Calculated properties

* SiH3SiHSiH3 adsorbed on Si-terminated MnP-type RhSi(011) (axes b < a < c) precovered with 4.4 PF3 per nm², 1.58 nm² cell: r²SCAN+rVV10//rev-vdW-DF2 (remark: the same calculation in rev-vdW-DF2 missed its lab check on clean surfaces; an adsorbed state may be short-lived; an adsorbate has partly split) adsorption energy relative to that on the clean surface (positive = destabilized) 2.05 eV
* SiHCl3 on NbSi2(10-12) with Si termination and an F precoverage of 16.3 per nm², 1.53 nm² cell: optB88-vdW//rev-vdW-DF2 (remark: the same calculation in rev-vdW-DF2 missed its lab check on clean surfaces; the surface itself rearranges; an adsorbed state may be short-lived; the layer has a lower arrangement that the search missed; may include a further rebuilding of the surface) adsorption energy relative to that on the clean surface (positive = destabilized) 0.07 eV
* Si2H6 on the Si-terminated CoSi2(111) surface bearing 3.4 acetylacetonate ligands per nm², 1.49 nm² cell, acac: acetylacetonate: RPBE//rev-vdW-DF2 (remark: the same calculation in rev-vdW-DF2 missed its lab check on clean surfaces; the layer has a lower arrangement that the search missed; the clean surface's cell may differ in width) adsorption energy relative to that on the clean surface (positive = destabilized) -0.03 eV
* SiH3SiH2SiH2 adsorbed on Ru/Si-terminated CsCl-type RuSi(110) precovered with 14.4 Si per nm², 0.97 nm² cell: rev-vdW-DF2 (remark: this method missed its lab check on clean surfaces; the surface itself rearranges; an adsorbate has partly split) adsorption energy relative to that on the clean surface (positive = destabilized) 2.75 eV
* SiH3CH3 on Si-precovered (8.8 nm⁻²), Si-terminated C54-TiSi2(111), 1.36 nm² cell: rev-vdW-DF2 (remark: this method missed its lab check on clean surfaces; it binds differently on the clean surface) adsorption energy relative to that on the clean surface (positive = destabilized) 0.13 eV
* IrF6(ads) on O-precovered Ir(211) with an O areal density of 7.3 × 10^14 cm⁻², 1.09 nm² cell: r²SCAN+rVV10//rev-vdW-DF2 (remark: the same calculation in rev-vdW-DF2 missed its lab check on clean surfaces; the layer rearranges into a higher form than its reference, and a lower one may exist; an adsorbed state may be short-lived; it binds differently on the clean surface) adsorption energy relative to that on the clean surface (positive = destabilized) 1.14 eV
* Rh(acac)(cod) adsorbed on Rh(111) precovered with 4.5 C2H5 per nm², 1.57 nm² cell, acac: acetylacetonate, cod: 1,5-cyclooctadiene: optB88-vdW//rev-vdW-DF2 (remark: the same calculation in rev-vdW-DF2 missed its lab check on clean surfaces; it binds differently on the clean surface) adsorption energy relative to that on the clean surface (positive = destabilized) 1.67 eV
* BH3 adsorbed on Mo(321) precovered with 3.0 (CH3)3CN per nm², 1.67 nm² cell: RPBE//rev-vdW-DF2 (remark: the same calculation in rev-vdW-DF2 missed its lab check on clean surfaces; the layer rearranges into a lower form than its reference; the search may have missed a lower arrangement of the layer; the clean surface's cell may differ in width) adsorption energy relative to that on the clean surface (positive = destabilized) -0.06 eV
* SiHI2 on Ni/Si-terminated NiSi(111) with 1.9 Me-amd nm⁻² preadsorbed, 1.54 nm² cell, Me-amd: N,N'-dimethylacetamidinate: RPBE//rev-vdW-DF2 (remark: the same calculation in rev-vdW-DF2 missed its lab check on clean surfaces; the layer rearranges into a higher form than its reference, and a lower one may exist; an adsorbed state may be short-lived; the search may have missed a lower arrangement of the layer; the clean surface's cell may differ in width) adsorption energy relative to that on the clean surface (positive = destabilized) -0.10 eV
* Al(CH3)2Cl adsorbed on Al-terminated Al3Ti(110) precovered with 6.4 I per nm², 1.4 nm² cell: rev-vdW-DF2 (remark: this method missed its lab check on clean surfaces; the surface itself rearranges; the layer rearranges into a lower form than its reference; an adsorbed state may be short-lived; an adsorbate has partly split; it binds differently on the clean surface) adsorption energy relative to that on the clean surface (positive = destabilized) 0.53 eV
* SiH3N(CH3)2* on Si-terminated tetragonal MoSi2(112) with Mo* preadsorbed at 19.4 nm⁻², 1.24 nm² cell: RPBE//rev-vdW-DF2 (remark: the same calculation in rev-vdW-DF2 missed its lab check on clean surfaces; the surface itself rearranges; the layer rearranges into a lower form than its reference; an adsorbed state may be short-lived; it may split as it lands; it binds differently on the clean surface) adsorption energy relative to that on the clean surface (positive = destabilized) -2.49 eV
* ScCl3 on the Al/Sc-terminated (111) surface of Al3Sc at an initial C2H5 coverage of 5.2 nm⁻², 1.16 nm² cell: optB88-vdW//rev-vdW-DF2 (remark: the same calculation in rev-vdW-DF2 missed its lab check on clean surfaces; it binds differently on the clean surface) adsorption energy relative to that on the clean surface (positive = destabilized) 1.68 eV